Q: What does PBEsol give for a neutral lanthanum vacancy (V_La) (site 2 of 2) in La₃TiAl₂O₉ (Cmmm) (30-atom simulation cell, with respect to the elemental phases) (remark: doubtful)?
A: The defect formation energy is 5.47 eV.

Q: What does r2SCAN give for a neutral manganese vacancy (V_Mn) in MnHfF₆ (Fm3̄m) (32-atom simulation cell, with respect to the elemental phases) (remark: doubtful)?
A: The defect formation energy is 8.06 eV.

Q: What does HSE06 give for a neutral Sb vacancy (site 4 of 4) in In3AlSb4 (P3m1) (32-atom cell, from the pure elements) (remark: doubtful: it includes the strain energy of another functional's geometry)?
A: The defect formation energy is 2.84 eV.

Task: estimate the PBEsol result for a neutral germanium vacancy (V_Ge) (site 2 of 4) in ordered Sn₀.₁₂₅Ge₀.₆₂₅Si₀.₂₅ (Amm2) (32-atom simulation cell, with respect to the elemental phases).
Answer: defect formation energy 2.66 eV